When unstrained AlN (P63mc) is measured, the electronic permittivity is 4.6. When wurtzite AlN in #186 (+2% (0001) biaxial strain, out-of-plane dimension fixed) is calculated with PBEsol, the lowest zone-centre optic mode frequency (negative when imaginary) is 240.3 cm^-1 and the average ε$_∞$ is 4.645.
We ran LDA (VWN) on GaSn in #119 and found that its density of states within about 0.2 eV of the Fermi energy is 0.541 states/eV per atom and its ⟨v$_F$⟩ is 10.79 10⁵ m/s.
We ran HSE06 on Pb5SeTe4 in I4/mmm and found that its theoretical E$_g$^dir is 0.775 eV.
When Ru$_3$Ti$_2$W in #65 (uniaxially strained by -1.5% along [100]) is calculated with PBE, the volume is 14.7 Å³ per atom.
When Ge$_2$O$_6$TiZr in #160 is calculated with r²SCAN (remark: doubtful: it includes the strain energy of another functional's geometry), the formation enthalpy is -2.52 eV/atom.
We ran LDA on CGe$_{11}$ in #156 and found that its theoretical bandgap energy is 0.00 eV.
When NiSbZn in #216 is calculated with PW91, the volume is 17.8 Å³ per atom.
When Ge$_5$Sn$_3$ in #6 (under 0.5 GPa pressure) is calculated with r²SCAN, the volume is 27.0 Å³ per atom.
We ran PBEsol on MoO$_6$Te in #87 and found that its formation enthalpy is -1.42 eV/atom.
We ran r²SCAN+D3(BJ) on AsGaInP in #156 (+2% (0001) biaxial strain) and found that its theoretical E$_g$^dir is 0.422 eV.
When AuBiCuSn in #156 (+2% (11$\bar{2}$0) biaxial strain, out-of-plane dimension fixed) is calculated with PBE (remark: without LO-TO splitting), the ω$_{max}$(Γ) is 156 cm^-1.
We ran rSCAN on Na2Mg5Sn3 in I4/mmm and found that its theoretical bandgap energy is 0.00 eV.
We ran SevenNet-l3i5 (machine-learned potential) on PSbSiZn in #24 and found that its incompressibility is 63 GPa.
When HfS$_3$Se$_3$Zr$_2$ in #156 (uniaxially strained by -4.5% along [11$\bar{2}$0]) is calculated with rev-vdW-DF2, the volume is 22.9 Å³ per atom.
We ran rev-vdW-DF2 on WMo2ReS8 in No. 25 ([010] axis strained uniaxially by -2.4%) and found that its a-axis length is 3.162 Å, its length of lattice vector b is 12.04 Å, its unit-cell edge length c is 5.497 Å, its ρ$_{calc}$ is 6.496 g/cm³, its mean nearest-neighbour distance is 2.402 Å and its shortest bond length from W to its first coordination sphere is 2.409 Å.
When HgPbS$_2$ in #123 is calculated with PET-MAD-S 1.6 (machine-learned potential), the volume is 24.1 Å³ per atom.